[DFT-HSE06] diamond cubic Si [Fd-3m], Mn on Si's site, charge -1, spin 2, about Cs symmetry, nucleus: Si with 4 Si at 2.33 to 2.36 Å, 3.87 Å from the atom with the most spin, mean of 2 alike (remark: may be spin-contaminated; the isotropic part lacks core polarization): isotropic ²⁹Si hyperfine coupling a = -4.05 MHz, axial ²⁹Si hyperfine coupling b (A∥ = a + 2b) = -0.37 MHz